First-principles data

| Crystal | System | Functional | Farthest excursion of the struck atom (after a recoil of 6.91 eV) [Å] | Farthest excursion of the struck atom (after a recoil of 9.95 eV) [Å] | Farthest excursion of the struck atom (after a recoil of 11.9 eV) [Å] | Farthest excursion of the struck atom (after a recoil of 14.3 eV) [Å] | Farthest excursion of the struck atom (after a recoil of 15.7 eV) [Å] | Farthest excursion of the struck atom (after a recoil of 17.2 eV) [Å] |
|---|---|---|---|---|---|---|---|---|
| WSe2 | W primary knock-on atom (PKA), 2H polytype, 6-fold Se-coordinated, 150-atom supercell at 0 K, r2SCAN+rVV10 lattice constants, recoil ~3° off a bond axis, pointing towards that neighbour, 3° from the nearest bond direction, 131° from the c axis, impact parameter 0.1 Å to the Se atom 2.5 Å ahead | r²SCAN molecular dynamics | 0.78 | 0.95 | 1.06 | 1.26 | 1.42 | 1.64 |